Calculated properties

When ordered SnSe1.5S0.5 (R-3m, #166) is calculated with PW91 (remark: doubtful: it includes the strain energy of another functional's geometry), the energy of mixing from SnS2 and SnSe2 in the Fd-3m structure is 2.383 meV/atom.
We ran WC on SnSeS (Imma, #74) (remark: doubtful: it includes the strain energy of another functional's geometry) and found that its energy of mixing from SnS2 and SnSe2 in the Fd-3m structure is 2.593 meV/atom.
When ordered SnSe1.75S0.25 (R3m, #160) is calculated with DFT (PBE) (remark: doubtful: it includes the strain energy of another functional's geometry), the energy of mixing from SnS2 and SnSe2 in the Fd-3m structure is 1.679 meV/atom.